Ba3PdAu [C2/m, no. 12]
functional: r2SCAN
mean interband ε2 from 800 to 2500 nm: 27

PtInGe [R-3m]
functional: r2SCAN
mean interband ε2 from 800 to 2500 nm: 28

BaSrAl2Si2 [P-3m1]
functional: r2SCAN
mean interband ε2 from 800 to 2500 nm: 8.2

TaSi2 [I4/mmm]
functional: r2SCAN
mean interband ε2 from 800 to 2500 nm: 14

La2RhPdZn [P21/m, no. 11]
functional: r2SCAN
mean interband ε2 from 800 to 2500 nm: 38

Sc7As2Te2 [Imm2, no. 44]
functional: r2SCAN
mean interband ε2 from 800 to 2500 nm: 29

Ti3Ru2Pt [P4/mmm, no. 123]
functional: r2SCAN
mean interband ε2 from 800 to 2500 nm: 33

Pd6Al2P [P-62m]
functional: r2SCAN
mean interband ε2 from 800 to 2500 nm: 27

CrPt2Au [P4/mmm, no. 123]
functional: r2SCAN
mean interband ε2 from 800 to 2500 nm: 35

La5Sn3Cl [P63/mcm, no. 193]
functional: r2SCAN
mean interband ε2 from 800 to 2500 nm: 19

ScZr2Ru3 [P4/mmm]
functional: r2SCAN
mean interband ε2 from 800 to 2500 nm: 18

Rh2Ir3Pt2 [Cmmm, no. 65]
functional: r2SCAN
mean interband ε2 from 800 to 2500 nm: 106